Computed values

1. monoclinic Ag2CdSiTeSe3 (Cm, monoclinic): r²SCAN+rVV10 shifted to the HSE06 gap n(0) 2.71, ion-clamped dielectric constant 7.34, optical constant n at 589 nm 2.99, long-wavelength birefringence 0.096, birefringence at 589 nm 0.245, threshold energy for direct absorption of 1 per micrometer 1.45 eV
2. monoclinic HoSbO4 (P21/c, monoclinic): r²SCAN shifted to the HSE06 gap n(0) 1.94, ion-clamped dielectric constant 3.77, optical constant n at 589 nm 1.97, long-wavelength birefringence 0.044, birefringence at 589 nm 0.045, Abbe's number 41
3. monoclinic Na2Gd2MgSi4O12F2 (P21/c, monoclinic): r²SCAN shifted to the HSE06 gap n(0) 1.62, ion-clamped dielectric constant 2.64, optical constant n at 589 nm 1.64, long-wavelength birefringence 0.032, birefringence at 589 nm 0.033, Abbe's number 77
4. Na2PuSbSe4 (P2/m): r²SCAN+rVV10 shifted to the HSE06 gap n(0) 2.80, ion-clamped dielectric constant 7.83, optical constant n at 589 nm 3.12, long-wavelength birefringence 0.319, birefringence at 589 nm 0.458, threshold energy for direct absorption of 1 per micrometer 1.92 eV
5. hexagonal K2NaSb (P63/mmc, hexagonal): r²SCAN+rVV10 shifted to the HSE06 gap n(0) 2.53, ion-clamped dielectric constant 6.42, optical constant n at 589 nm 3.37, long-wavelength birefringence 0.052, birefringence at 589 nm 0.021, threshold energy for direct absorption of 1 per micrometer 1.17 eV
6. NH4PO3-II: r²SCAN+rVV10 shifted to the HSE06 gap n(0) 1.54, ion-clamped dielectric constant 2.38, optical constant n at 589 nm 1.55, long-wavelength birefringence 0.032, birefringence at 589 nm 0.033, Abbe's number 84 [experiment: NH4PO3 (monoclinic): refractive index = 1.505 (single crystal, at 589 nm, greatest principal value)]
7. triclinic Ag2CdIBr3 (P1, triclinic): r²SCAN+rVV10 shifted to the HSE06 gap n(0) 2.00, ion-clamped dielectric constant 4.02, optical constant n at 589 nm 2.08, long-wavelength birefringence 0.024, birefringence at 589 nm 0.031, Abbe's number 15
8. C8H6CrO4 (P-1): r²SCAN+rVV10 shifted to the HSE06 gap n(0) 1.90, ion-clamped dielectric constant 3.61, optical constant n at 589 nm 1.97, long-wavelength birefringence 0.083, birefringence at 589 nm 0.085, Abbe's number 18
9. cubic BiCu7O12 (Im-3, cubic): r²SCAN shifted to the HSE06 gap n(0) 3.79, ion-clamped dielectric constant 14.3, optical constant n at 589 nm 7.00, threshold energy for direct absorption of 1 per micrometer 1.97 eV, theoretical E_onset − Eg 0.17 eV, threshold energy for direct absorption of 10 per micrometer 2.01 eV
10. Pb2O(OH)I (C2/m): r²SCAN shifted to the HSE06 gap + spin-orbit coupling n(0) 2.19, ion-clamped dielectric constant 4.80, optical constant n at 589 nm 2.35, long-wavelength birefringence 0.306, birefringence at 589 nm 0.419, threshold energy for direct absorption of 1 per micrometer 2.82 eV
11. triclinic C15H12ClFN2O5 (P-1, triclinic): r²SCAN+rVV10 shifted to the HSE06 gap n(0) 1.80, ion-clamped dielectric constant 3.25, optical constant n at 589 nm 1.87, long-wavelength birefringence 0.396, birefringence at 589 nm 0.489, Abbe's number 12
12. triclinic V9S8 (P1, triclinic): r²SCAN shifted to the HSE06 gap n(0) 4.42, ion-clamped dielectric constant 19.5, optical constant n at 589 nm 3.82, long-wavelength birefringence 1.163, birefringence at 589 nm 0.087, threshold energy for direct absorption of 1 per micrometer 0.78 eV
13. rhombohedral Rb2BeGeBr6 (R3, rhombohedral): r²SCAN+rVV10 shifted to the HSE06 gap n(0) 1.83, ion-clamped dielectric constant 3.36, optical constant n at 589 nm 1.89, long-wavelength birefringence 0.067, birefringence at 589 nm 0.073, Abbe's number 21
14. rhombohedral Rb4Y3InO8 (R-3m, rhombohedral): r²SCAN shifted to the HSE06 gap n(0) 1.85, ion-clamped dielectric constant 3.41, optical constant n at 589 nm 1.88, long-wavelength birefringence 0.064, birefringence at 589 nm 0.069, Abbe's number 37
15. monoclinic Ag2HgSiSe3S (Cm, monoclinic): r²SCAN+rVV10 shifted to the HSE06 gap n(0) 2.76, ion-clamped dielectric constant 7.62, optical constant n at 589 nm 3.10, long-wavelength birefringence 0.191, birefringence at 589 nm 0.310, threshold energy for direct absorption of 1 per micrometer 1.36 eV
16. orthorhombic AgTe2F11 (Ima2, orthorhombic): r²SCAN shifted to the HSE06 gap n(0) 1.52, ion-clamped dielectric constant 2.30, optical constant n at 589 nm 1.54, long-wavelength birefringence 0.037, birefringence at 589 nm 0.046, threshold energy for direct absorption of 1 per micrometer 3.02 eV
17. triclinic C19H31ClN2O (P1, triclinic): r²SCAN+rVV10 shifted to the HSE06 gap n(0) 1.64, ion-clamped dielectric constant 2.70, optical constant n at 589 nm 1.67, long-wavelength birefringence 0.116, birefringence at 589 nm 0.129, Abbe's number 44
18. tetragonal BaCuSi2O6 (I41/acd, tetragonal): r²SCAN shifted to the HSE06 gap n(0) 1.66, ion-clamped dielectric constant 2.77, optical constant n at 589 nm 1.68, long-wavelength birefringence 0.037, birefringence at 589 nm 0.045, Abbe's number 48
19. tetragonal GdZnSbO (P4/nmm, tetragonal): r²SCAN shifted to the HSE06 gap n(0) 3.28, ion-clamped dielectric constant 10.8, optical constant n at 589 nm 3.73, long-wavelength birefringence 0.106, birefringence at 589 nm 0.112, threshold energy for direct absorption of 1 per micrometer 1.77 eV
20. orthorhombic BaCrF5 (P212121, orthorhombic): r²SCAN+U shifted to the HSE06 gap n(0) 1.56, ion-clamped dielectric constant 2.44, optical constant n at 589 nm 1.57, long-wavelength birefringence 0.019, birefringence at 589 nm 0.019, Abbe's number 77
21. monoclinic SrAg2RuF8 (P2/m, monoclinic): r²SCAN shifted to the HSE06 gap n(0) 1.78, ion-clamped dielectric constant 3.18, optical constant n at 589 nm 1.99, long-wavelength birefringence 0.204, birefringence at 589 nm 0.476, threshold energy for direct absorption of 1 per micrometer 2.30 eV
22. trigonal CdVSbO6 (P-31c, trigonal): r²SCAN shifted to the HSE06 gap n(0) 2.30, ion-clamped dielectric constant 5.30, optical constant n at 589 nm 2.46, long-wavelength birefringence 0.151, birefringence at 589 nm 0.165, Abbe's number 9.6
23. hexagonal K3CoO3 (P63/m, hexagonal): r²SCAN+U shifted to the HSE06 gap n(0) 1.69, ion-clamped dielectric constant 2.85, optical constant n at 589 nm 1.74, long-wavelength birefringence 0.179, birefringence at 589 nm 0.217, Abbe's number 19
24. triclinic C16H15BrCl3NO2 (P-1, triclinic): r²SCAN+rVV10 shifted to the HSE06 gap n(0) 1.78, ion-clamped dielectric constant 3.15, optical constant n at 589 nm 1.82, long-wavelength birefringence 0.228, birefringence at 589 nm 0.263, Abbe's number 19
25. Tl4V2O7 (P-3m1): r²SCAN shifted to the HSE06 gap n(0) 2.28, ion-clamped dielectric constant 5.18, optical constant n at 589 nm 2.40, long-wavelength birefringence 0.161, birefringence at 589 nm 0.208, Abbe's number 13
26. monoclinic CsBaVS4 (P21/m, monoclinic): r²SCAN+rVV10 shifted to the HSE06 gap n(0) 2.28, ion-clamped dielectric constant 5.20, optical constant n at 589 nm 2.49, long-wavelength birefringence 0.121, birefringence at 589 nm 0.189, threshold energy for direct absorption of 1 per micrometer 2.64 eV
27. C8H8N2O2S4Zn (P-1): r²SCAN+rVV10 shifted to the HSE06 gap n(0) 1.91, ion-clamped dielectric constant 3.66, optical constant n at 589 nm 1.98, long-wavelength birefringence 0.236, birefringence at 589 nm 0.258, Abbe's number 17
28. monoclinic Li3DyHo2Te6 (C2/m, monoclinic): r²SCAN+rVV10 shifted to the HSE06 gap n(0) 2.77, ion-clamped dielectric constant 7.65, optical constant n at 589 nm 3.14, long-wavelength birefringence 0.135, birefringence at 589 nm 0.264, threshold energy for direct absorption of 1 per micrometer 2.84 eV
29. trigonal NaCaPuCl6 (P-31c, trigonal): r²SCAN+rVV10 shifted to the HSE06 gap n(0) 1.65, ion-clamped dielectric constant 2.72, optical constant n at 589 nm 1.67, long-wavelength birefringence 0.035, birefringence at 589 nm 0.038, Abbe's number 53
30. tetragonal Tl2ZnGeSe4 (I-42m, tetragonal): r²SCAN+rVV10 shifted to the HSE06 gap n(0) 2.98, ion-clamped dielectric constant 8.86, optical constant n at 589 nm 3.57, long-wavelength birefringence 0.158, birefringence at 589 nm 0.017, threshold energy for direct absorption of 1 per micrometer 2.02 eV
31. monoclinic Pr4CuO7 (C2/m, monoclinic): r²SCAN shifted to the HSE06 gap n(0) 2.11, ion-clamped dielectric constant 4.46, optical constant n at 589 nm 2.21, long-wavelength birefringence 0.368, birefringence at 589 nm 0.537, Abbe's number 12
32. orthorhombic LuSeBr (Pmmn, orthorhombic): r²SCAN+rVV10 shifted to the HSE06 gap n(0) 2.24, ion-clamped dielectric constant 5.02, optical constant n at 589 nm 2.35, long-wavelength birefringence 0.180, birefringence at 589 nm 0.241, Abbe's number 15